Task: estimate the PBEsol result for Cd$_2$ZnSe$_3$ in P3m1, no. 156 (-3% [0001] uniaxial strain).
Answer: cell volume per atom 25.8 A^3/atom

Task: estimate the PET-MAD-S 1.6+D3(BJ) (machine-learned potential) result for Bi2Te2O7 in C2/m (-1% uniaxial strain along [100]).
Answer: cell volume per atom 16.1 A^3/atom